Simulation summary

TiMnAs2 (P-3m1) / DFT-r2SCAN / calculated density 6.02 g cm⁻³ / decomposition energy ΔEd (compound minus competing phases) -25 meV/atom / crystal binding energy relative to isolated atoms 4.19 eV per atom / DOS at the Fermi level 0.43 per eV per atom
Pr7HfNi8Bi8 (F-43m) / DFT-HSE06 / calculated density 9.66 g cm⁻³ / decomposition energy ΔEd (compound minus competing phases) 33 meV/atom
Mg2Zn11 (Pm-3) / DFT-r2SCAN / calculated density 6.46 g cm⁻³ / decomposition energy ΔEd (compound minus competing phases) -7 meV/atom / crystal binding energy relative to isolated atoms 1.59 eV per atom / DOS at the Fermi level 0.20 per eV per atom
As1 O2 Tl1 (Pbcm) / DFT-r2SCAN / calculated density 6.84 g cm⁻³ / decomposition energy ΔEd (compound minus competing phases) 23 meV/atom / crystal binding energy relative to isolated atoms 3.76 eV per atom
Cu2 Ge2 Pr1 (I4/mmm) / DFT-r2SCAN / calculated density 7.77 g cm⁻³ / decomposition energy ΔEd (compound minus competing phases) -74 meV/atom / DOS at the Fermi level 0.25 per eV per atom
Ag2 Mg1 S4 Si1 (I-42m) / DFT-r2SCAN / calculated density 3.80 g cm⁻³ / decomposition energy ΔEd (compound minus competing phases) 29 meV/atom / crystal binding energy relative to isolated atoms 3.75 eV per atom
Sc2TiO5 (C2/m) / r²SCAN+rVV10 / calculated density 3.62 g cm⁻³ / crystal binding energy relative to isolated atoms 7.13 eV per atom
Ba2 S4 Si1 (Pnma) / r²SCAN+rVV10 / calculated density 3.94 g cm⁻³ / decomposition energy ΔEd (compound minus competing phases) -36 meV/atom / crystal binding energy relative to isolated atoms 5.00 eV per atom; vs experimental value: density 3.88 g/cm³ (orthorhombic, direct density measurement)
Ag24 F48 Mg7 V1 (P-1) / DFT-r2SCAN / calculated density 5.83 g cm⁻³
Mn5Ga3 (Cmmm) / DFT-r2SCAN / calculated density 7.10 g cm⁻³ / decomposition energy ΔEd (compound minus competing phases) 25 meV/atom / crystal binding energy relative to isolated atoms 3.26 eV per atom / DOS at the Fermi level 0.58 per eV per atom
Cu32 Ga15 Mn1 Sc16 (Im-3m) / DFT-r2SCAN / calculated density 6.92 g cm⁻³ / decomposition energy ΔEd (compound minus competing phases) 30 meV/atom / crystal binding energy relative to isolated atoms 4.05 eV per atom / DOS at the Fermi level 0.35 per eV per atom
O3 Sn2 (R-3) / vdW-DF-cx / calculated density 5.59 g cm⁻³ / decomposition energy ΔEd (compound minus competing phases) 56 meV/atom
Ni1 Ta1 Te2 (Pmna) / r²SCAN+rVV10 / calculated density 9.05 g cm⁻³ / decomposition energy ΔEd (compound minus competing phases) -3 meV/atom / crystal binding energy relative to isolated atoms 4.93 eV per atom / DOS at the Fermi level 0.42 per eV per atom
Ca2 Cu2 Zn15 (R-3m) / r²SCAN+rVV10 / calculated density 6.80 g cm⁻³ / decomposition energy ΔEd (compound minus competing phases) 34 meV/atom / crystal binding energy relative to isolated atoms 2.19 eV per atom / DOS at the Fermi level 0.29 per eV per atom
rhombohedral Sb2Te3 (R-3m) / r²SCAN+rVV10 / calculated density 6.30 g cm⁻³ / decomposition energy ΔEd (compound minus competing phases) -36 meV/atom / crystal binding energy relative to isolated atoms 2.73 eV per atom; vs experimental value: density 6.5 g/cm³ (rhombohedral), cohesive energy 2.53 eV per atom (heats of formation)
Hg24 Se32 Tc1 Zn7 (I-42m) / r²SCAN+rVV10 / calculated density 7.50 g cm⁻³ / decomposition energy ΔEd (compound minus competing phases) 62 meV/atom / crystal binding energy relative to isolated atoms 2.25 eV per atom / DOS at the Fermi level 0.02 per eV per atom
KMgP (P4/nmm) / r²SCAN+rVV10 / calculated density 2.12 g cm⁻³ / decomposition energy ΔEd (compound minus competing phases) -172 meV/atom / crystal binding energy relative to isolated atoms 2.91 eV per atom
Ge16 Ni47 V1 (I4/mmm) / DFT-PBEsol / calculated density 9.36 g cm⁻³ / decomposition energy ΔEd (compound minus competing phases) 9 meV/atom / DOS at the Fermi level 0.46 per eV per atom
Al1 In2 P3 (I-4m2) / r²SCAN+rVV10 / calculated density 4.09 g cm⁻³ / decomposition energy ΔEd (compound minus competing phases) 14 meV/atom / crystal binding energy relative to isolated atoms 3.74 eV per atom
Bi1 Cu3 S4 (I-42m) / DFT-r2SCAN / calculated density 5.42 g cm⁻³ / decomposition energy ΔEd (compound minus competing phases) 35 meV/atom / crystal binding energy relative to isolated atoms 3.52 eV per atom / DOS at the Fermi level 0.57 per eV per atom
Mn4 Rb1 Se8 (R-3m) / DFT-r2SCAN / calculated density 4.05 g cm⁻³ / decomposition energy ΔEd (compound minus competing phases) -1 meV/atom / crystal binding energy relative to isolated atoms 3.42 eV per atom / DOS at the Fermi level 0.41 per eV per atom
Mo1 Nb4 Sb4 (I4/m) / DFT-r2SCAN / calculated density 8.29 g cm⁻³ / decomposition energy ΔEd (compound minus competing phases) 11 meV/atom / crystal binding energy relative to isolated atoms 4.92 eV per atom / DOS at the Fermi level 0.43 per eV per atom
Be15 Ge17 P32 (P-4), spin-paired calculation / DFT-HSE06 / calculated density 3.50 g cm⁻³
Ag1 Na2 Sb1 (Cmcm) / r²SCAN+rVV10 / calculated density 4.46 g cm⁻³ / decomposition energy ΔEd (compound minus competing phases) -30 meV/atom / crystal binding energy relative to isolated atoms 2.48 eV per atom